{"formula": "Sc2RuPt", "sg": "P4/mmm", "case": "+3% biaxial strain parallel to (100)", "xc": "DFT-r2SCAN", "remark": "without LO-TO splitting", "highest zone-center phonon frequency [cm-1]": 305}
{"formula": "CsZn4P2As", "sg": "P4/mmm", "xc": "DFT-HSE06", "volume [Å³/atom]": 22.6}